Computed values

We ran ωB97M-V//r2SCAN+rVV10 on the reaction Si-H* + HfCl4 → Si-HfCl3* + HCl (ligand exchange on a hydrogen-ended surface) on 2×1-reconstructed Si(100) with each dimer atom terminated by one H (1.18 nm² cell) (remark: not checked against measurements) and found that its adsorption energy before reaction (negative if bound) is -0.59 eV, its reaction energy (from the separated reactants to the separated products) is 1.38 eV, its reaction energy (from the separated reactants to the adsorbed products, before desorption) is 0.99 eV and its desorption energy of the gaseous product is 0.39 eV.
When the etch step (*O)SiF3 + CF2(g) → SiF3-CF2-*O (CF2 inserting into the Si-O back bond; once the site has reacted with 2 HF) on single-silanol-terminated (101) surface of α-cristobalite SiO2 with a hydroxyl density of 4.9 nm⁻² (1.63 nm² cell) is calculated with rev-vdW-DF2//r2SCAN+rVV10 (remark: not checked against measurements), the adsorption energy before reaction (negative if bound) is -0.34 eV, the reaction energy (from the separated reactants to the product) is -0.85 eV and the reaction energy (from the separated reactants to the product, at the best site found) is -1.04 eV.